wurtzite aluminum phosphide (space group No. 186) | SevenNet-l3i5+D3(BJ) (machine-learned potential) | volume 20.3 Å³ per atom
dhcp Al (space group P63/mmc) | PW91 | density of states within about 0.2 eV of the Fermi level 0.418 states/eV per atom
Sc5Y2N7 (space group No. 166) | PET-OMat-S (machine-learned potential) | lowest optical phonon at the zone centre (negative if imaginary) 82.20 cm⁻¹
CuAu-ordered GaAs0.5P0.5, at the lattice parameters of Al2AsP | PBE0 | calculated smallest direct gap 2.426 eV [experimental value: GaAs0.5P0.5 (alloy, F-43m): smallest direct gap = 2.04 eV (polycrystal, 1e+17 carriers per cm³, 300 K, electroreflectance)]
LuNi4Sn (space group No. 216), biaxial ε∥ = +1.5%, (001) plane | DFT (PBE) | density of states within about 0.2 eV of the Fermi level 0.895 states/eV per atom | energy relative to the unstrained cell 3.043 meV/atom | mean in-plane stress, positive in tension 2.369 GPa
IrNiGeSi (space group No. 6) | r2SCAN meta-GGA (remark: doubtful: it includes the strain energy of another functional's geometry) | energy of formation -0.45 eV per atom
TaNb2CP2 (space group No. 8) | SevenNet-l3i5 (machine-learned potential) (remark: without LO-TO splitting) | top optical phonon 511 cm⁻¹
Cd2Al3GaS8 (space group C2), +1.5% biaxial strain in the (010) plane | r2SCAN meta-GGA | longest distance from Cd to its first shell of neighbours 2.564 Å | strain normal to the (010) plane -1.913 %
Si2CGe (space group No. 115), biaxial ε∥ = +1%, (001) plane | DFT (PBE) | density of states within about 0.2 eV of the Fermi level 0.168 states/eV per atom | energy relative to the unstrained cell 1.404 meV/atom | mean in-plane stress, positive in tension 1.458 GPa
MoZrN2 (space group No. 187), at the lattice parameters of HfZrN2 | DFT (PBEsol) | density of states within about 0.2 eV of the Fermi level 0.688 states/eV per atom
GaAlO3 (space group No. 8), biaxial ε∥ = -0.8%, (001) plane | PET-MAD-S 1.6 (machine-learned potential) | volume 9.8 Å³ per atom
Ni2AgSn (space group No. 225) | DFT (PBEsol) | bulk modulus 159 GPa
Na2PtO3 (space group No. 70) | HSE06@PBE | calculated smallest direct gap 3.153 eV
ordered Na0.5Li0.5Cl0.5Br0.5 (space group No. 160), uniaxially strained by -0.75% along [0001] | MS2 | mean electron mass 0.41 electron masses
Co2PdFe (space group No. 11) | DFT (PBEsol) | volume 11.8 Å³ per atom
ZrTa3N4 (space group R-3m), at 2 GPa | PET-OMAD-S (machine-learned potential) | volume 10.7 Å³ per atom